Calculated properties

Q: What does DFT (r2SCAN) give for tetragonal BaIrSn$_3$ [I4mm, No. 107]?
A: The avg. Im ε$_{inter}$ for λ from 800 to 2500 nm is 35.

Q: What does DFT (r2SCAN) give for Pd5ZnSe [P4/mmm]?
A: The avg. Im ε$_{inter}$ for λ from 800 to 2500 nm is 49.

Q: What does DFT (r2SCAN) give for orthorhombic Zr$_5$Ru$_6$Al [Immm, No. 71]?
A: The avg. Im ε$_{inter}$ for λ from 800 to 2500 nm is 24.

Task: estimate the DFT (r2SCAN) result for tetragonal Ba$_2$MgIn$_3$Ge$_4$ [P-4m2, No. 115].
Answer: avg. Im ε$_{inter}$ for λ from 800 to 2500 nm 17

Task: estimate the DFT (r2SCAN) result for hexagonal ThNi$_2$Al$_3$ [P6/mmm, No. 191].
Answer: avg. Im ε$_{inter}$ for λ from 800 to 2500 nm 23

Task: estimate the DFT (r2SCAN) result for Ba2Pt6BP [R-3m].
Answer: avg. Im ε$_{inter}$ for λ from 800 to 2500 nm 33

Q: What does r²SCAN+rVV10 give for orthorhombic Zr$_2$GaTe [Cmcm, No. 63]?
A: The avg. Im ε$_{inter}$ for λ from 800 to 2500 nm is 21.

Task: estimate the DFT (r2SCAN) result for tetragonal Sr$_2$PtGa$_3$Al$_4$ [P-4m2, No. 115].
Answer: avg. Im ε$_{inter}$ for λ from 800 to 2500 nm 28

Q: What does DFT (r2SCAN) give for tetragonal NbPd$_{12}$In$_3$ [P4/mmm, No. 123]?
A: The avg. Im ε$_{inter}$ for λ from 800 to 2500 nm is 42.

Q: What does DFT (r2SCAN) give for Li3Pb [Fm-3m]?
A: The avg. Im ε$_{inter}$ for λ from 800 to 2500 nm is 8.6.

Q: What does DFT (r2SCAN) give for orthorhombic TaMo$_3$ [Immm, No. 71]?
A: The avg. Im ε$_{inter}$ for λ from 800 to 2500 nm is 34.

Task: estimate the DFT (r2SCAN) result for orthorhombic Sc$_2$MoC$_3$ [Pbam, No. 55].
Answer: avg. Im ε$_{inter}$ for λ from 800 to 2500 nm 28

Q: What does DFT (r2SCAN) give for rhombohedral ScTaMn$_4$ [R3m, No. 160]?
A: The avg. Im ε$_{inter}$ for λ from 800 to 2500 nm is 39.

Task: estimate the DFT (r2SCAN) result for trigonal Hf$_4$CP$_2$N [P-3m1, No. 164].
Answer: avg. Im ε$_{inter}$ for λ from 800 to 2500 nm 19

Task: estimate the DFT (r2SCAN) result for orthorhombic ZrTiMo [Imma, No. 74].
Answer: avg. Im ε$_{inter}$ for λ from 800 to 2500 nm 52

Task: estimate the DFT (r2SCAN) result for rhombohedral CuAu$_6$ [R-3m, No. 166].
Answer: avg. Im ε$_{inter}$ for λ from 800 to 2500 nm 3.6